DFT results

At the rev-vdW-DF2 on r2SCAN+rVV10 geometries level, the reaction Si-Si + H2O → Si-OH + H-Si of one molecule with one Si-Si bond in hydrogenated amorphous silicon, with 10% H (modelled as H12Si108) (at one 2.37 Å bond picked as typical, with the attacked Si bonded to 4 Si, and the leaving Si to 4 Si at angles of 90°, 96° and 116° to the bond) (remark: the same calculation in r2SCAN+rVV10 missed its lab check on reaction energies; a learned potential made the glass; some cells of the glass have a lower form) shows a reaction energy (from the free gas and the empty glass, negative if favourable) of 0.14 eV. According to RPBE//r2SCAN+rVV10, the reaction SiMe3(NMe2) → C5H14NSi* + H* (by C-H scission; SiMe3(NMe2) = (dimethylamino)trimethylsilane) on clean Ru(10-10) surface (in-plane cell area 0.92 nm²) (remark: not checked against measurements; its electronic state is in doubt; r2SCAN+rVV10's magnetism here may be an artefact) has a reaction energy (from the separated reactants to the adsorbed products, with the surface annealed) of -0.20 eV. At the optB88-vdW//rev-vdW-DF2 level, the reaction CHCHCHCHC* → CHCCHCHC* + H* on Ni(111) (remark: not checked against measurements) shows a reaction energy (each species adsorbed separately) of -0.24 eV. At the RPBE//r2SCAN+rVV10 level, the reaction H* + Br* → HBr(g) (recombinative desorption) at the two atoms of one dimer (Si-H and Ge-Br) on otherwise clean Si(001)-(2×1) surface (in-plane supercell area 2.36 nm²) (remark: not checked against measurements) shows a reaction energy (to the separated products) of 1.84 eV. According to HSE06-D3(BJ)//r2SCAN+rVV10, the etch step (*Si)2SiF2 + H(g) → (*Si)SiHF2 + *Si• (H• breaking the Si-Si back bond; once the site has reacted with 1 F2) on Si(100)-(2×1) slab fully F-capped at the dimers, one F per dimer atom (1.18 nm² slab cell) (remark: not checked against measurements; its electronic state is in doubt) has a reaction energy (from the separated reactants to the product, at the best site found) of -1.26 eV. According to r2SCAN+rVV10//rev-vdW-DF2, splitting of chemisorbed CH<sub>3</sub>C(CH<sub>2</sub>)NCCH<sub>3</sub> into adsorbed CH<sub>3</sub>C(CH)NCCH<sub>3</sub> and a hydrogen adatom on Si-terminated CoSi<sub>2</sub>(111) (remark: not checked against measurements) has a reaction energy (each species adsorbed separately) of -0.32 eV. According to r2SCAN+rVV10, the reaction O-H* + HfCl4 → O-HfCl3* + HCl at a full inhibitor layer of trimethoxy(propyl)silane (bound by Si(nPr)(OMe)3 + H* → SiC5H13O2* + CH4O; 2.3 per nm²), less one molecule per cell, on hydroxylated monoclinic ZrO2(-111), with 4.5 bridging OH per nm² (1.33 nm² cell) (remark: not checked against measurements) has a reaction energy (from the separated reactants to the adsorbed products) of -2.34 eV and a reaction energy (from the separated reactants to the separated products) of -1.89 eV. At the r2SCAN+rVV10 level, the reaction Ru(PhEt)(Et-chd·H)* + H2 → Ru(Et-chd·H)(H2)* + PhEt (with further changes of bonds) on methylated amorphous SiO2 (a model of SiOCH), with 2.8 Si-CH3 and 1.4 OH per nm², carrying the product of O-H* + Ru(PhEt)(Et-chd) → O-Ru(PhEt)(Et-chd·H)* (in-plane cell area 1.45 nm²) (remark: not checked against measurements; a structure isn't fully relaxed; one patch of a glass that a learned potential made; other bonds change too; the slab may have a lower form) shows a reaction energy (from the separated reactants to the adsorbed products) of -0.14 eV, a reaction energy (from the separated reactants to the separated products) of 0.38 eV and a desorption energy of the gaseous product of 0.53 eV.